compound, method, remark, result
film of crystalline HfTaC2 on a-HfO2, r²SCAN with HSE06 band edges, a learned potential made the glass; doubtful, φ_Bp 4.176 eV
SiO2(101) (P4_12_12)/Co(0001) (P6_3/mmc), r²SCAN+rVV10, this method missed its lab check, out-of-plane high-frequency dielectric constant of the film 2.25
O-terminated diamond(111)/Mg interface, r²SCAN with HSE06 band edges, this method failed its lab check, φ_Bn 4.20 eV; φ_Bp 1.09 eV
"film of crystalline AlMo on a-Al2O3, with 2 interfacial O atoms per nm²", r²SCAN with HSE06 band edges, a learned potential made the glass; doubtful, φ_Bp 4.361 eV
Ag3Sn(100) (Pmmn)/GdScO3(001) (Pnma), r²SCAN+rVV10, this method failed a lab check: work of separation, interface separation energy 0.95 J/m^2
ZnS(110)/Nb4N5 interface, r²SCAN with HSE06 band edges, this method failed its lab check, φ_Bn 1.42 eV; φ_Bp 1.94 eV
RuZn3 on SiGe(110), r²SCAN, -, areal energy density of the interface 0.88 J/m^2
Mg(0001) on CaF2(110) (fluorite structure), r²SCAN+rVV10, this method failed a lab check: a work of adhesion's change between two substrates, work of interfacial separation per unit area 0.47 J/m^2; W_ad (capped at 2γ_metal) 0.47 J/m^2; equilibrium contact angle 107 deg
InAs(100)/Lu5Si3 interface, r²SCAN with HSE06 band edges, this method failed its lab check, φ_Bn -0.50 eV; φ_Bp 0.75 eV
Pm-3n Mo3Si(100) on Fm-3m Ni(100), r²SCAN+rVV10, -, interface separation energy 5.09 J/m^2; shortest film–substrate distance 2.29 Å; contact potential difference V_CPD -0.35 eV
MnSb(10-11) (P6_3/mmc)/BaH2(001) (Pnma), r²SCAN+rVV10, this method failed a lab check: work of separation, interface separation energy 1.37 J/m^2
KTaO3(110) (Pm-3m) with a MgO2H2(0001) (P-3m1) overlayer, r²SCAN+rVV10 with HSE06 band edges, -, VBO (MgO2H2 relative to KTaO3) 0.64 eV; CBO (MgO2H2 relative to KTaO3) 3.75 eV
film of crystalline V3HfN4 on a-HfSiO4, r²SCAN, a learned potential made the glass; this method failed its lab check, eWF 4.010 eV
ZrRh3 on SiGe(110), r²SCAN with HSE06 band edges, this method failed its lab check, φ_Bn 0.81 eV; φ_Bp 0.23 eV
R-3m PtCoO2(01-12) on I-42d AgGaTe2(101), r²SCAN+rVV10, -, shortest film–substrate distance 1.97 Å; interfacial dipole shift 0.27 eV
GaN(11−20) covered by Fe(110), r²SCAN+rVV10, this method failed its lab check, work of interfacial separation per unit area 2.65 J/m^2; W_ad (capped at 2γ_metal) 2.65 J/m^2; equilibrium contact angle 94 deg
TaP(001) (I4_1md) on CaMoO4(001) (I4_1/a), r²SCAN+rVV10 with HSE06 band edges, this method failed a lab check: a barrier's change between two metals on one substrate, φ_Bn 0.39 eV; φ_Bp 4.43 eV
RbLaSe2(0001) (R-3m)/SnO(001) (P4/nmm), r²SCAN+rVV10, -, interface separation energy 0.16 J/m^2; shortest film–substrate distance 3.92 Å; interfacial dipole shift -1.58 eV
c-BN(110)/Sc3In interface, r²SCAN with HSE06 band edges, this method failed its lab check, φ_Bn 3.05 eV; φ_Bp 2.73 eV
B6As(10-11) (R-3m) with a KPrS2(10-14) (R-3m) overlayer, r²SCAN+rVV10 with HSE06 band edges, 4f levels left out, VBO (KPrS2 relative to B6As) -0.70 eV; CBO (KPrS2 relative to B6As) -1.02 eV
PtSi(100) (Pnma)/AlP(110) (F-43m), r²SCAN+rVV10, this method failed a lab check: work of separation, interface separation energy 1.51 J/m^2
WC(10-11) (P-6m2)/GeS(100) (Pnma), r²SCAN+rVV10, this method failed a lab check: work of separation, interface separation energy 2.11 J/m^2
Pm-3m Rb3AuO(110) on F-43m CdTe(110), r²SCAN+rVV10 with HSE06 band edges, -, VBO (Rb3AuO relative to CdTe) 1.21 eV; CBO (Rb3AuO relative to CdTe) 0.89 eV
4H-SiC(0001)/PtBi interface, r²SCAN, -, areal energy density of the interface 0.69 J/m^2
I4/mmm In(101) on I-42d ZnSnAs2(101), r²SCAN+rVV10, this method failed a lab check: work of separation, interface separation energy 0.81 J/m^2
GaN(0001)/Gd5Si3 interface, r²SCAN with HSE06 band edges, this method failed its lab check; 4f levels left out, φ_Bn -0.28 eV; φ_Bp 3.43 eV
La2O3(0001) covered by Bi(0001), r²SCAN+rVV10, this method failed a lab check: a work of adhesion's change between two substrates, work of interfacial separation per unit area 0.33 J/m^2; W_ad (capped at 2γ_metal) 0.33 J/m^2; equilibrium contact angle 87 deg
film of largely disordered Os3Tl on a-HfO2, r²SCAN, a learned potential made the glass, vacuum work function of the separated metal slab 4.464 eV; work of adhesion W_ad for rigid separation 1.335 J/m^2
I4/mmm Y2BiO2(103) on P63/mmc BN(0001), r²SCAN+rVV10 with HSE06 band edges, this method failed a lab check: a barrier's change between two metals on one substrate, φ_Bn 1.85 eV; φ_Bp 3.67 eV
"Si(100)/Ni2Si interface, with P segregated at the interface", r²SCAN with HSE06 band edges, this method failed its lab check, φ_Bn 0.52 eV; φ_Bp 0.60 eV
NaMgAs(001) (P4/nmm) with a SiC(100) (F-43m) overlayer, r²SCAN+rVV10 with HSE06 band edges, -, VBO (SiC relative to NaMgAs) 0.98 eV; CBO (SiC relative to NaMgAs) 1.45 eV
GaS/GeH vdW heterojunction, r²SCAN+rVV10, -, adhesion energy 8.31 meV/Å²; interlayer spacing 2.745 Å; dipole-induced potential step at the interface -0.027 eV